First-principles data

[RPBE] Cl interface diffusion at the Cu(111) ∥ α-quartz SiO2(0001) CSL interface (O-terminated), matched at 4:1 surface cells, rotated by 0°, SiO2 strained by 2.8% and 2.8% (remark: the same calculation in r2SCAN missed its lab check; an idealized interface): E_m(Cl_Cu–V_Cu) along [-101] = 1.49 eV, E_m(Cl_Cu–V_Cu) along [1-21] = 1.49 eV
[RPBE] Cl diffusion along the Σ5 (001) twist grain boundary in fcc Cu (remark: the same calculation in r2SCAN missed its lab check): E_m(Cl_Cu–V_Cu) along [310] = 0.80 eV, E_m(Cl_Cu–V_Cu) along [-130] = 0.80 eV